DFT results

Compound; Symmetry; Method; Result
ScCrNi4; F-43m; r2SCAN; "states at the Fermi level per eV per atom of its element (Sc 3d) 0.42; states at the Fermi level per eV per atom of its element (Cr 3d) 0.62; states at the Fermi level per eV per atom of its element (Ni 3d) 0.73"
monoclinic Sc4Sb2PSe; P2/m, No. 10; r2SCAN; "states at the Fermi level per eV per atom of its element (Sc 3d) 0.48; states at the Fermi level per eV per atom of its element (Sb 5s) 0.002; states at the Fermi level per eV per atom of its element (Sb 5p) 0.098; states at the Fermi level per eV per atom of its element (P 3p) 0.052; states at the Fermi level per eV per atom of its element (Se 4p) 0.043"
CuGa5; P21/m; r2SCAN; "states at the Fermi level per eV per atom of its element (Cu 3d) 0.11; states at the Fermi level per eV per atom of its element (Ga 4s) 0.085; states at the Fermi level per eV per atom of its element (Ga 4p) 0.24"
orthorhombic Ti3GaO; Cmcm, No. 63; r2SCAN; "states at the Fermi level per eV per atom of its element (Ti 3d) 0.97; states at the Fermi level per eV per atom of its element (Ga 4s) 0.012; states at the Fermi level per eV per atom of its element (Ga 4p) 0.15; states at the Fermi level per eV per atom of its element (O 2p) 0.042"
Nb4VRu5; P4/mmm; r2SCAN; "states at the Fermi level per eV per atom of its element (Nb 4d) 1.06; states at the Fermi level per eV per atom of its element (V 3d) 0.88; states at the Fermi level per eV per atom of its element (Ru 4d) 0.76"
tetragonal YRh4ZnIn2; P4/mmm, No. 123; r2SCAN; "states at the Fermi level per eV per atom of its element (Y 4d) 0.15; states at the Fermi level per eV per atom of its element (Rh 4d) 0.19; states at the Fermi level per eV per atom of its element (Zn 3d) 0.010; states at the Fermi level per eV per atom of its element (In 5s) 0.022; states at the Fermi level per eV per atom of its element (In 5p) 0.12"
tetragonal YPtIn5; P4/mmm, No. 123; r2SCAN; "states at the Fermi level per eV per atom of its element (Y 4d) 0.53; states at the Fermi level per eV per atom of its element (Pt 5d) 0.23; states at the Fermi level per eV per atom of its element (In 5s) 0.092; states at the Fermi level per eV per atom of its element (In 5p) 0.26"
orthorhombic Mn2Pd5Si; Pbam, No. 55; r2SCAN; "states at the Fermi level per eV per atom of its element (Mn 3d) 0.081; states at the Fermi level per eV per atom of its element (Pd 4d) 0.12; states at the Fermi level per eV per atom of its element (Si 3p) 0.33"
hexagonal LuAgSn; P-62m, No. 189; r2SCAN; "states at the Fermi level per eV per atom of its element (Lu 5d) 0.26; states at the Fermi level per eV per atom of its element (Lu 4f) 0.00; states at the Fermi level per eV per atom of its element (Ag 4d) 0.017; states at the Fermi level per eV per atom of its element (Sn 5s) 0.003; states at the Fermi level per eV per atom of its element (Sn 5p) 0.085"
trigonal K3Na2ZnF9; P-3m1, No. 164; r2SCAN; "states at the Fermi level per eV per atom of its element (Zn 3d) 1.63; states at the Fermi level per eV per atom of its element (F 2p) 1.14"
Pd8Ga2P; C2/m; r2SCAN; "states at the Fermi level per eV per atom of its element (Pd 4d) 0.22; states at the Fermi level per eV per atom of its element (Ga 4s) 0.053; states at the Fermi level per eV per atom of its element (Ga 4p) 0.28; states at the Fermi level per eV per atom of its element (P 3p) 0.36"
LaRhPtP; P4/nmm; r2SCAN; "states at the Fermi level per eV per atom of its element (La 5d) 0.41; states at the Fermi level per eV per atom of its element (La 4f) 0.087; states at the Fermi level per eV per atom of its element (Rh 4d) 0.82; states at the Fermi level per eV per atom of its element (Pt 5d) 0.17; states at the Fermi level per eV per atom of its element (P 3p) 0.38"
orthorhombic Sr2Ag5Sn3; Ibam, No. 72; r2SCAN; "states at the Fermi level per eV per atom of its element (Sr 4d) 0.41; states at the Fermi level per eV per atom of its element (Ag 4d) 0.061; states at the Fermi level per eV per atom of its element (Sn 5s) 0.041; states at the Fermi level per eV per atom of its element (Sn 5p) 0.59"
orthorhombic MgAlGe; Pnma, No. 62; r2SCAN; "states at the Fermi level per eV per atom of its element (Al 3p) 0.20; states at the Fermi level per eV per atom of its element (Ge 4s) 0.068; states at the Fermi level per eV per atom of its element (Ge 4p) 0.14"
La4RhSe3; Cmmm; r2SCAN+rVV10; "states at the Fermi level per eV per atom of its element (La 5d) 1.00; states at the Fermi level per eV per atom of its element (La 4f) 0.10; states at the Fermi level per eV per atom of its element (Rh 4d) 0.29; states at the Fermi level per eV per atom of its element (Se 4p) 0.063"
orthorhombic La2MnRhSi4; Amm2, No. 38; r2SCAN; "states at the Fermi level per eV per atom of its element (La 5d) 0.48; states at the Fermi level per eV per atom of its element (La 4f) 0.094; states at the Fermi level per eV per atom of its element (Mn 3d) 0.52; states at the Fermi level per eV per atom of its element (Rh 4d) 0.53; states at the Fermi level per eV per atom of its element (Si 3p) 0.21"